Computed values

r2SCAN meta-GGA run on Ti2Co3Sn2 (R3m, No. 160) finished: volume per atom = 15.2 Å³ per atom
r²SCAN+rVV10 run on SrDy2O4 (Pnma, No. 62) finished: volume per atom = 14.4 Å³ per atom